We ran r2SCAN on Y3Mg2Au4 in Amm2 and found that its orbital-resolved DOS at E_F for Y 4d (eV⁻¹ per Y atom) is 1.09 and its orbital-resolved DOS at E_F for Au 5d (eV⁻¹ per Au atom) is 0.057.

When FrHfCl14 in P1 is calculated with r2SCAN+rVV10, the orbital-resolved DOS at E_F for Hf 5d (eV⁻¹ per Hf atom) is 0.016 and the orbital-resolved DOS at E_F for Cl 3p (eV⁻¹ per Cl atom) is 0.55.

We ran r2SCAN on lanthanum manganese carbide (LaMnC) in P-1 and found that its orbital-resolved DOS at E_F for La 5d (eV⁻¹ per La atom) is 0.30, its orbital-resolved DOS at E_F for La 4f (eV⁻¹ per La atom) is 0.040, its orbital-resolved DOS at E_F for Mn 3d (eV⁻¹ per Mn atom) is 0.37 and its orbital-resolved DOS at E_F for C 2p (eV⁻¹ per C atom) is 0.059.

We ran r2SCAN on intermetallic ErPdPb in P-62m and found that its orbital-resolved DOS at E_F for Er 5d (eV⁻¹ per Er atom) is 0.35, its orbital-resolved DOS at E_F for Pd 4d (eV⁻¹ per Pd atom) is 0.11, its orbital-resolved DOS at E_F for Pb 6s (eV⁻¹ per Pb atom) is 0.032 and its orbital-resolved DOS at E_F for Pb 6p (eV⁻¹ per Pb atom) is 0.23.

We ran r2SCAN on Ni3Ir in Cmmm and found that its orbital-resolved DOS at E_F for Ni 3d (eV⁻¹ per Ni atom) is 0.92 and its orbital-resolved DOS at E_F for Ir 5d (eV⁻¹ per Ir atom) is 0.98.

When intermetallic AgAu9Sn2 in P-1 is calculated with r2SCAN, the orbital-resolved DOS at E_F for Ag 4d (eV⁻¹ per Ag atom) is 0.043, the orbital-resolved DOS at E_F for Au 5d (eV⁻¹ per Au atom) is 0.088, the orbital-resolved DOS at E_F for Sn 5s (eV⁻¹ per Sn atom) is 0.076 and the orbital-resolved DOS at E_F for Sn 5p (eV⁻¹ per Sn atom) is 0.55.

When intermetallic Mg5Ni6In in Cmmm is calculated with r2SCAN, the orbital-resolved DOS at E_F for Ni 3d (eV⁻¹ per Ni atom) is 0.37, the orbital-resolved DOS at E_F for In 5s (eV⁻¹ per In atom) is 0.050 and the orbital-resolved DOS at E_F for In 5p (eV⁻¹ per In atom) is 0.40.

When titanium silver gallium carbide (Ti4AgGaC2) in P6_3/mmc is calculated with r2SCAN, the orbital-resolved DOS at E_F for Ti 3d (eV⁻¹ per Ti atom) is 0.80, the orbital-resolved DOS at E_F for Ag 4d (eV⁻¹ per Ag atom) is 0.088, the orbital-resolved DOS at E_F for Ga 4s (eV⁻¹ per Ga atom) is 0.026, the orbital-resolved DOS at E_F for Ga 4p (eV⁻¹ per Ga atom) is 0.14 and the orbital-resolved DOS at E_F for C 2p (eV⁻¹ per C atom) is 0.047.

When lutetium cobalt boride (LuCo3B2) in P6/mmm is calculated with r2SCAN, the orbital-resolved DOS at E_F for Lu 5d (eV⁻¹ per Lu atom) is 0.19, the orbital-resolved DOS at E_F for Lu 4f (eV⁻¹ per Lu atom) is 0.007, the orbital-resolved DOS at E_F for Co 3d (eV⁻¹ per Co atom) is 0.45 and the orbital-resolved DOS at E_F for B 2p (eV⁻¹ per B atom) is 0.19.

When intermetallic Ta5Mn in Cmmm is calculated with r2SCAN, the orbital-resolved DOS at E_F for Ta 5d (eV⁻¹ per Ta atom) is 0.79 and the orbital-resolved DOS at E_F for Mn 3d (eV⁻¹ per Mn atom) is 0.85.

We ran r2SCAN on intermetallic Ca2Ru2Al in Immm and found that its orbital-resolved DOS at E_F for Ca 3d (eV⁻¹ per Ca atom) is 0.18, its orbital-resolved DOS at E_F for Ru 4d (eV⁻¹ per Ru atom) is 0.52 and its orbital-resolved DOS at E_F for Al 3p (eV⁻¹ per Al atom) is 0.31.

We ran r2SCAN on gold indium arsenide (AuInAs2) in P2/m and found that its orbital-resolved DOS at E_F for Au 5d (eV⁻¹ per Au atom) is 0.14, its orbital-resolved DOS at E_F for In 5s (eV⁻¹ per In atom) is 0.11, its orbital-resolved DOS at E_F for In 5p (eV⁻¹ per In atom) is 0.42, its orbital-resolved DOS at E_F for As 4s (eV⁻¹ per As atom) is 0.048 and its orbital-resolved DOS at E_F for As 4p (eV⁻¹ per As atom) is 0.32.